Calculated properties

Q: What does RPBE give for Sn_4 on F-terminated TiN(111), F filling every site of the next N layer (lowest-energy geometry found, no chemical reaction with the support) (remark: the same calculation in r2SCAN+rVV10 missed its lab check; rests on an intact structure that is metastable against reacting with the surface; an idealized termination)?
A: The binding energy per atom against isolated adatoms (positive if bound) is 1.99 eV and the energy to detach one atom as an isolated adatom is 3.11 eV.

Task: estimate the rev-vdW-DF2 result for a 3-atom Mo cluster on bare GaN(10-10) (lowest form found, unreacted with the surface) (remark: the same calculation in r2SCAN+rVV10 missed its lab check; the intact adatom is only metastable; rests on an intact structure that is metastable against reacting with the surface).
Answer: binding energy per atom against isolated adatoms (positive if bound) 1.13 eV and energy to detach one atom as an isolated adatom 1.14 eV

Q: What does PBEsol give for a 3-atom Pd cluster on bare β-Si₃N₄(0001) (lowest-energy geometry found, no chemical reaction with the support) (remark: the same calculation in r2SCAN+rVV10 missed its lab check; the surface is metastable, as it has a lower form)?
A: The binding energy per atom against isolated adatoms (positive if bound) is -0.09 eV, the energy to detach one atom as an isolated adatom is -0.16 eV, the energy per atom relative to the bulk metal is 0.01 eV and the binding energy per atom against free atoms (positive if bound) is 4.43 eV.

Q: What does rev-vdW-DF2 give for ZnO(101̄0)-supported Co_2 (clean surface, wurtzite phase) (lowest-energy geometry found, no chemical reaction with the support) (remark: the same calculation in r2SCAN+rVV10 missed its lab check; rests on an intact structure that is metastable against reacting with the surface)?
A: The binding energy per atom against isolated adatoms (positive if bound) is 0.53 eV, the energy to detach one atom as an isolated adatom is 1.05 eV, the energy per atom relative to the bulk metal is 2.06 eV and the binding energy per atom against free atoms (positive if bound) is 3.11 eV.

Task: estimate the PBEsol result for a 3-atom antimony cluster adsorbed on the α-cristobalite SiO₂(101) surface bearing 2.4 trimethylsiloxy and 2.4 OH groups per nm² (lowest-energy geometry found, no chemical reaction with the support) (remark: the same calculation in r2SCAN+rVV10 missed its lab check; an atom lies within the surface; includes the cost of raising sunken adatoms to the surface; the flat form isn't level).
Answer: binding energy per atom against isolated adatoms (positive if bound) 2.06 eV

Q: What does rev-vdW-DF2 give for a 3-atom Ta cluster on hydroxylated monoclinic HfO₂(1̄11), with 2.3 terminal OH and 2.3 bridging OH per nm² (minimum-energy geometry found, adsorbate–surface reaction allowed) (remark: the same calculation in r2SCAN+rVV10 missed its lab check; may include a change of the surface itself; it reacts with the surface, and a lower structure may well be missing)?
A: The binding energy per atom against isolated adatoms (positive if bound) is 1.97 eV.

Q: What does PBEsol give for Pt_4 on single-layer MoSe₂ (lowest-energy geometry found, no chemical reaction with the support) (remark: the same calculation in r2SCAN+rVV10 missed its lab check)?
A: The binding energy per atom against isolated adatoms (positive if bound) is 0.73 eV, the energy to detach one atom as an isolated adatom is 1.47 eV, the energy per atom relative to the bulk metal is 2.25 eV and the energy to split into adsorbed clusters of 2 and 2 atoms is 2.76 eV.